First-principles data

diamond cubic Si, complex of a nitrogen interstitial defect and substitutional germanium, charge +1, Cs symmetry, local vibrational mode: the 2nd highest of 2 by r2SCAN → proportion of the vibrational mode's kinetic energy localised on the nitrogen of the defect 0.79, kinetic energy fraction of the mode localized on the larger contributor of the 2 Si neighbors at 1.78 Å from the defect N 0.10, squared amplitude of the normalised mass-weighted eigenvector on a Si atom 1.78 Å from the defect N, smaller of 2 such values 0.09, vibration angle of the defect's N atom from a ⟨110⟩ direction 15 °
monoclinic HfO2 (space group P21/c), carbon at the oxygen position, charge +3, at a 3-fold site of O, C1 symmetry, local vibrational mode: the 2nd highest of 2, an asymmetric O-C-O stretch by r2SCAN → proportion of the vibrational mode's kinetic energy localised on the carbon of the defect 0.64, fractional contribution to the kinetic energy of the mode from one oxygen atom located 1.41 Å from the defect carbon 0.25, fractional contribution to the kinetic energy of the mode from one oxygen atom located 1.39 Å from the defect carbon 0.06
4H-SiC, boron at the silicon position, 4H polytype, charge -1, C3v symmetry, local vibrational mode: the 2nd highest of 3, 2-fold degenerate, in a phonon gap by r2SCAN → fraction of the mode's kinetic energy on a C atom 1.77 Å from the defect's B atom (largest fraction among 3 such atoms) 0.24, squared amplitude of the normalized mass-weighted eigenvector on a C atom 1.77 Å from the defect B, 2nd largest of 3 such values 0.20, fraction of the mode's kinetic energy on a C atom 1.77 Å from the defect's B atom (3rd largest fraction among 3 such atoms) 0.18, proportion of the vibrational mode's kinetic energy localised on the boron of the defect 0.14